First-principles data

Q: What does HSE06 on r2SCAN geometries give for a Ga atom (neighbours O at 1.87, 1.92, 1.92, 1.94 and 1.96 Å; nearest metal Ga at 2.84 Å; 4.3 Å from the defect) at interstitial H (charge 0; as a hydroxyl; nearest metals Ga at 2.1 Å, Ga at 2.4 Å, Ga at 2.6 Å, Ga at 2.9 Å and Ga at 3.4 Å) in amorphous-phase Ga2O3 (remark: not checked against measurements; a learned potential made the glass; this method's Ga and In couplings were 30 to 70% too small in two measured radicals; the isotropic part lacks core polarization; this form is never the stable one in HSE06)?
A: The ⁶⁹Ga isotropic HFC constant is 34.1 MHz, the principal hyperfine parameter Aii(⁶⁹Ga), smallest by absolute value is 33.1 MHz, the gallium-69 principal hyperfine parameter A of intermediate magnitude is 34.0 MHz and the ⁶⁹Ga hyperfine principal value (largest in magnitude) is 35.2 MHz.

Q: What does r²SCAN give for a Ga atom (neighbours O at 1.82, 1.86 and 1.86 Å; nearest metal Zn at 2.96 Å; 2.03 Å from the defect) with the most spin in its sphere at an O vacancy holding one H (charge 0; as H on metal; the missing O was bonded to 1 In, 1 Ga and 1 Zn; nearest metals Ga at 2.0 Å, In at 2.0 Å, Zn at 2.1 Å, Zn at 2.8 Å and Ga at 3.0 Å) in melt-quenched amorphous InGaZnO4 (quench rate 3 K/ps) (remark: not checked against measurements; a learned potential made the glass; it may ionize in a larger cell; this method's Ga and In couplings were 30 to 70% too small in two measured radicals; the isotropic part lacks core polarization; this form is never the stable one in HSE06)?
A: The ⁶⁹Ga isotropic HFC constant is 1649 MHz, the principal hyperfine parameter Aii(⁶⁹Ga), smallest by absolute value is 1594 MHz, the gallium-69 principal hyperfine parameter A of intermediate magnitude is 1597 MHz and the ⁶⁹Ga hyperfine principal value (largest in magnitude) is 1757 MHz.

Task: estimate the HSE06 on r2SCAN geometries result for a Ga atom (neighbours O at 1.78, 1.85, 1.86 and 1.88 Å; nearest metal Ga at 3.05 Å; 2.3 Å from the defect) at an O vacancy holding two H (charge +1; as unbonded H and H on metal; the missing O was bonded to 3 Ga; nearest metals Ga at 1.7 Å, Ga at 2.1 Å, Ga at 2.5 Å, Ga at 3.0 Å and Ga at 3.4 Å) in amorphous ternary oxide containing gallium and zinc in a mole ratio of 5 to 1 (remark: a learned potential made the glass; this method's Ga and In couplings were 30 to 70% too small in two measured radicals; the isotropic part lacks core polarization; this form is never the stable one in HSE06).
Answer: ⁶⁹Ga isotropic HFC constant -105 MHz, principal hyperfine parameter Aii(⁶⁹Ga), smallest by absolute value -100 MHz, gallium-69 principal hyperfine parameter A of intermediate magnitude -107 MHz and ⁶⁹Ga hyperfine principal value (largest in magnitude) -109 MHz

Q: What does HSE06 on r2SCAN geometries give for a Ga atom (neighbours O at 1.80, 1.84 and 1.91 Å; nearest metal Ga at 2.77 Å; 1.78 Å from the defect) with the most spin in its sphere at an O vacancy (charge +1; the missing O was bonded to 3 Ga; nearest metals Ga at 1.7 Å, Ga at 1.8 Å, Ga at 2.3 Å, Ga at 2.7 Å and Ga at 3.4 Å) in amorphous ternary oxide containing indium and gallium in a mole ratio of 1 to 5 (remark: not checked against measurements; a learned potential made the glass; the structure isn't a minimum in HSE06; this method's Ga and In couplings were 30 to 70% too small in two measured radicals; the isotropic part lacks core polarization; this form is never the stable one in HSE06)?
A: The ⁶⁹Ga isotropic HFC constant is 1391 MHz, the principal hyperfine parameter Aii(⁶⁹Ga), smallest by absolute value is 1333 MHz, the gallium-69 principal hyperfine parameter A of intermediate magnitude is 1336 MHz and the ⁶⁹Ga hyperfine principal value (largest in magnitude) is 1503 MHz.